Lu-doped wurtzite GaN with Lu on 8.33% of cation sites, (0001) film at 0% biaxial strain, one quasi-random Ga44Lu4N48 cell by r²SCAN (remark: not checked against measurements) -> longitudinal sound speed along c at open circuit 7.30 km/s
w-AlN with 8.33% As on the anion sublattice, stress-free, Al48N44As4 cell by LDA -> longitudinal sound speed along c at open circuit 10.39 km/s
wurtzite GaN with La on 8.33% of the cation sites, (0001) film at +3% biaxial strain, one quasi-random Ga44La4N48 cell by r²SCAN+rVV10 (remark: not checked against measurements) -> longitudinal sound speed along c at open circuit 7.24 km/s
wurtzite GaN with Mg on 4.17% of the cation sites and Ti on 4.17% of the cation sites, stress-free, one quasi-random Ga44Mg2Ti2N48 cell by HSE06 (remark: not checked against measurements) -> longitudinal sound speed along c at open circuit 8.06 km/s
wurtzite Al0.67Sc0.33N co-doped with Ti on 2.08% of cation sites and C on 2.08% of anion sites, stress-free, one quasi-random Al31Sc16TiCN47 cell by PBEsol -> longitudinal sound speed along c at open circuit 8.37 km/s
wurtzite AlN with In on 8.33% of the cation sites, with the dopants filling adjacent basal planes in turn, stress-free, Al44In4N48 cell by HSE06 -> longitudinal sound speed along c at open circuit 10.32 km/s
B-doped wurtzite Al0.67Sc0.33N with B on 2.08% of cation sites, stress-free, one quasi-random Al31Sc16BN48 cell by HSE06 -> longitudinal sound speed along c at open circuit 8.86 km/s
wurtzite GaN with Mg on 16.7% of the cation sites and Si on 16.7% of the cation sites, stress-free, one quasi-random Ga32Mg8Si8N48 cell by PBEsol (remark: not checked against measurements) -> longitudinal sound speed along c at open circuit 8.22 km/s
wurtzite Al0.67Sc0.33N co-doped with Zn (4.17% of cation sites) and Ti (4.17% of cation sites), stress-free, one quasi-random Al28Sc16Ti2Zn2N48 cell by LDA -> longitudinal sound speed along c at open circuit 8.13 km/s
wurtzite AlN:B with 8.33% cation substitution and B columns running along the c axis, stress-free, Al44B4N48 cell by LDA -> longitudinal sound speed along c at open circuit 11.07 km/s
Yb-doped wurtzite GaN with Yb on 25% of cation sites, stress-free, one quasi-random Ga36Yb12N48 cell by LDA (remark: not checked against measurements) -> longitudinal sound speed along c at open circuit 6.12 km/s
Zn0.67Mg0.33O (wurtzite), Zr content 2.08% of cation sites, compensating cation vacancies 2.08% of cation sites, stress-free, one quasi-random Zn30Mg16ZrO48 cell by PBEsol (remark: not checked against measurements) -> longitudinal sound speed along c at open circuit 6.07 km/s